According to r2SCAN with HSE06 band edges, a C-on-Al antisite in orthorhombic Al4CO4 in #36 (on the 8b lattice site at 0.23, 0.34, 0.79) has a zero-phonon energy for hole capture at a centre of charge 0 of 2.79 eV, a reorganization energy for hole capture by the q = 0 defect of 0.29 eV, an emission maximum assuming radiative hole capture by a center of charge 0 of 2.50 eV and a free-to-bound emission linewidth at 300 K (hole capture in charge state 0) of 0.29 eV.

According to HSE06 hybrid DFT, B on Si's site next to Hf on Si's site in β-Si3N4 in P63/m (remark: shallow levels aren't counted) has a highest stable charge state of 0 e.

At the r2SCAN+U+rVV10 level, the (10-10) surface of CsNiCl3 in P63/mmc (ending in Cs over Cl, from the bulk band edges) shows an ionization energy of 6.13 eV.

According to r2SCAN+rVV10, the triclinic TlBi2Cl7(100) surface in #2 (terminated by Cl over Tl (out of TlCl) and Cl, from the bulk band edges) has an ionization energy of 7.43 eV.

At the HSE06 hybrid DFT level, the orthorhombic ordered Hg0.5Zn0.5Te(010) surface in #26 (terminated by HgTe over Zn, from the bulk band edges) shows an electron affinity χ of 4.34 eV.

According to HSE06 hybrid DFT, interstitial Sb in InAl2Sb3 in Cc (remark: further charges may be stable) has a transition level ε(3+/2+) measured from the VBM of 0.28 eV, a transition level ε(3+/2+) measured down from the CBM of 1.34 eV, a transition level ε(2+/1+) measured from the VBM of 0.32 eV, a transition level ε(2+/1+) measured down from the CBM of 1.30 eV, a transition level ε(1+/0) measured from the VBM of 0.34 eV and a transition level ε(1+/0) measured down from the CBM of 1.28 eV.

At the r2SCAN meta-GGA level, the tetragonal Sr5In3(001) surface in #140 (terminated by In over 2 Sr and, on the other side, terminated by 2 Sr over SrIn2) shows a surface energy averaged over both terminations of 0.49 J/m^2 and a mean surface stress (fxx + fyy)/2 (tension positive) of -0.7 N/m.

According to r2SCAN meta-GGA, the hexagonal FeNb4S8(10-10) surface in #194 (terminated by a half-occupied layer of Nb over 2 S, 2 S, FeNb2, 2 S, 2 S, 2 Nb and 2 S) has an average surface stress (fxx + fyy)/2 (positive in tension) of 0.6 N/m.